Computed values

r2SCAN + T-matrix and Boltzmann transport predicts that a Si interstitial (Si$_{i}$) in β-gallia (q = +4, n$_{def}$ = 1 × 10²⁰ cm⁻³, no scattering by free carriers) (remark: this method missed its lab check on dopants that give free carriers; the defect's scattering is probably a little low; rough, as a distortion around the defect is nearly unstable) has a mean phonon-defect scattering rate (1.5 THz) of 190 ns⁻¹, a mean phonon-defect scattering rate (2 THz) of 200 ns⁻¹, a mean phonon-defect scattering rate (3 THz) of 320 ns⁻¹, a mean phonon-defect scattering rate (4 THz) of 230 ns⁻¹ and a mean phonon-defect scattering rate (6 THz) of 220 ns⁻¹.